| crystal | system | theory | remark | result |
|---|---|---|---|---|
| a-InGaO (In:Ga = 1:2) | O atom (neighbours Ga at 1.77 Å (which has 4 O), In at 2.01 Å (5 O)), defect-free quenched configuration #4, spectral broadening 1 eV, measured ZnO peak used as the energy calibration standard | r2SCAN with half a core hole | such values missed their lab check; a learned potential made the glass | onset of the O K-edge absorption (where the cross-section reaches 0.25 Mb) 530.58 eV; centroid of the O K-edge absorption (over 528 to 548 eV) 538.35 eV; peak energy of the O K-edge absorption (1st of 2 peaks) 534.9 eV; peak energy of the O K-edge absorption (2nd of 2 peaks) 537.7 eV |
| amorphous In-Ga-Zn-O (In:Ga:Zn = 1:3:6) | O atom (neighbours Ga at 1.82 Å (which has 4 O), Zn at 2.00 Å (5 O), Zn at 2.01 Å (4 O), Zn at 2.41 Å (5 O)), defect-free quenched configuration #8, spectral broadening 1 eV, measured ZnO peak used as the energy calibration standard | r2SCAN with half a core hole | such values missed their lab check; a learned potential made the glass | onset of the O K-edge absorption (where the cross-section reaches 0.25 Mb) 532.17 eV; centroid of the O K-edge absorption (over 528 to 548 eV) 539.05 eV; peak energy of the O K-edge absorption (1st of 4 peaks) 534.6 eV; peak energy of the O K-edge absorption (2nd of 4 peaks) 538.2 eV; peak energy of the O K-edge absorption (3rd of 4 peaks) 543.0 eV; peak energy of the O K-edge absorption (4th of 4 peaks) 545.5 eV |
| amorphous InGaZnO4 (cooled at 3 K/ps) | O atom (neighbours Ga at 1.87 Å (which has 4 O), Ga at 1.88 Å (4 O), In at 2.21 Å (5 O)), defect-free, quenched sample 6, 1 eV broadening, energy scale calibrated to ZnO's measured peak | r2SCAN with a full core hole | such values missed their lab check; a learned potential made the glass | onset of the O K-edge absorption (where the cross-section reaches 0.25 Mb) 532.25 eV; centroid of the O K-edge absorption (over 528 to 548 eV) 538.54 eV; peak energy of the O K-edge absorption (1st of 2 peaks) 533.8 eV; peak energy of the O K-edge absorption (2nd of 2 peaks) 538.7 eV |